| compound | system | functional | remark | result |
|---|---|---|---|---|
| H-covered Si(001)-2×1, with its top three layers of Ge | reaction H* + H* → H2(g) (recombinative desorption; both atoms leave one Ge atom) with both atoms from the first of two neighbouring top atoms that aren't dimerised (GeH-H and GeH-H), 2.36 nm² cell | transition-state theory on rev-vdW-DF2//r2SCAN+rVV10 | r2SCAN+rVV10 missed its lab check on barriers | log10 k (k in s⁻¹) at 400 °C 3.0; log10 k (k in s⁻¹) at 600 °C 5.5; log10 k (k in s⁻¹) at 800 °C 7.1; log10 k (k in s⁻¹) at 1000 °C 8.1 |
| α-cristobalite SiO2(101) with 4.9 single silanols per nm² | reaction Zn-O-H* + HfCl4 → Zn-O-HfCl3* + HCl (next cycle's ligand exchange; following O-H* + ZnMe2 → O-ZnMe* + CH4 and then O-ZnMe* + H2O → O-Zn(OH)* + CH4; the grafted Zn is bonded to one O and one OH of the surface), 1.63 nm² cell | transition-state theory on rev-vdW-DF2//r2SCAN+rVV10 | r2SCAN+rVV10 missed its lab check on barriers; the products lie above the transition state | log10 of the surface reaction rate constant in s⁻¹, starting from the adsorbed state, at 100 °C -1.7; log10 of the surface reaction rate constant in s⁻¹, starting from the adsorbed state, at 200 °C 1.5; log10 of the surface reaction rate constant in s⁻¹, starting from the adsorbed state, at 300 °C 3.6; log10 of the surface reaction rate constant in s⁻¹, starting from the adsorbed state, at 400 °C 5.0 |
| adsorbate-free Si(001)-(2×1) | reaction GeH3CH3(g) → GeH2CH3* + H* (dissociative adsorption) at the two atoms of one dimer (bare Si and bare Si), cell cross-section 2.36 nm² parallel to the surface | transition-state theory on HSE06-D3(BJ)//r2SCAN+rVV10 | r2SCAN+rVV10 missed its lab check on barriers | log10 of the surface reaction rate constant in s⁻¹, starting from the adsorbed state, at 800 °C 10.8; log10 of the surface reaction rate constant in s⁻¹, starting from the adsorbed state, at 1000 °C 11.0 |